Calculated properties

DFT-PBE run on Ge1 Mo1 Si5 W2 in Cm, No. 8 finished: DOS within ~0.2 eV of EF = 0.099 states/eV per atom
PBE0@PBE run on Ga2 O4 Pb1 in Ama2, No. 40 finished: calculated Eg = 5.49 eV
DFT (LDA) run on Mo3 Ni2 Ru1 Si3 in P3m1, No. 156, neutral ruthenium-on-nickel antisite defect (next to 5 Mo and 3 Si), 36 atoms per supercell finished: DOS within ~0.4 eV of EF = 0.465 states/eV per atom
DFT-PBEsol run on sillimanite (Al2SiO5), phosphorus on the oxygen site (next to 1 Si), 1-in-20 replacement finished: net spin magnetic moment per cell = 0.999 Bohr magnetons, largest on-site spin moment = 0.353 Bohr magnetons
PBE+D3(BJ) run on HfTiSSe3 in P3m1, neutral Ti interstitial, 24-atom cell, from the pure elements finished: defect formation energy = -1.88 eV
SevenNet-l3i5 (machine-learned potential) run on RuNiSi4 in P4/mmm (remark: doubtful: it relaxed to a cell whose proportions differ from the given one's by over 8%) finished: bulk modulus = 162 GPa
DFT (r2SCAN) run on Cd1 Mg3 O8 Zn4 in Pm, No. 6, neutral oxygen-site vacancy (site 4 of 6), 32-atom cell, chemical potentials of the pure elements (remark: doubtful: it includes the strain energy of another functional's geometry) finished: defect formation energy = 4.20 eV
DFT-PBE run on Ni1 Pd5 in P-3m1, No. 164, (10-10)-oriented surface, slab thickness = 9.6 Å finished: E_vac − EF = 4.93 eV
DFT (r2SCAN) run on SnPtSe2S2, sheet finished: electron affinity = 4.80 eV
rev-vdW-DF2 run on delta-GaSe in P6_3mc, No. 186, 2D slab, thickness of 4 layers finished: effective mass of electrons = 0.12 m0
DFT-PBE run on L12 LaPb3, (111)-oriented surface, slab thickness = 8.6 Å finished: surface energy per unit area = 0.45 J m-2
DFT (LDA) run on Al1 As2 Ga2 P1 in Imm2, No. 44, (010)-oriented surface, slab thickness = 12.0 Å finished: valence band maximum below the vacuum level = 5.25 eV
PBE+D3(BJ) run on α-quartz SiO2 in P3_221, No. 154, (0001)-oriented surface, slab thickness = 16.3 Å finished: calculated Eg = 4.02 eV; vs experiment: bulk SiO2 (quartz, P3121): band gap 9.0 eV (approximate)
DFT-PBEsol run on CaSi, (001) film, about 10 Å thick finished: E_vac − EF = 3.44 eV
DFT-PBE run on Mo1 N5 W4 in Amm2, No. 38, sulfur on the nitrogen site (site 3 of 5), 10% S doping finished: DOS within ~0.4 eV of EF = 0.480 states/eV per atom
DFT-PBE run on H2 K1 Rb1 in R-3m, No. 166 (remark: without LO-TO splitting) finished: highest-frequency Γ mode without LO–TO splitting = 734 cm^-1